| Formula | System | Functional | Remark | Result |
|---|---|---|---|---|
| gaseous MoH2Cl2⁻ | quartet, anion of: dichlorodihydridomolybdenum | ωB97X-D3(BJ) | - | Mo-H distance (center to ligand) 1.699 Å; Mo-Cl distance (center to ligand) 2.394 Å; Cl-Mo-Cl angle 147 degrees; Cl-Mo-H angle 101 degrees; H-Mo-H angle 98 degrees |
| a-In-Ga-Zn-O (In:Ga:Zn = 2:1:1) containing an H_i defect | 171-atom sample no. 3 | r2SCAN | a learned potential made the glass; not checked against measurements | mean energy over all O sites, relative to the most stable form found (charge +1) 0.93 eV; standard deviation of the energy over all O sites (charge +1) 0.36 eV |
| F_O in amorphous In-Ga-Zn-O (In:Ga:Zn = 5:1:6) | at an O site originally bonded to Zn at 1.97 Å, In at 2.05 Å, In at 2.12 Å, Zn at 2.33 Å | HSE06 (relaxed in HSE06) | a learned potential made the glass; not checked against measurements; one site in one model; includes a lasting rearrangement of the glass | transition level below conduction band (+1/-1) -1.26 eV |
| L12 scandium trialuminide | - | r²SCAN+rVV10//rev-vdW-DF2 | not checked against measurements; counts from a magnetic state of an element, which rev-vdW-DF2 finds nonmagnetic | harmonic free energy of formation at 200 °C -0.467 eV/atom; harmonic free energy of formation at 300 °C -0.461 eV/atom; harmonic free energy of formation at 400 °C -0.455 eV/atom |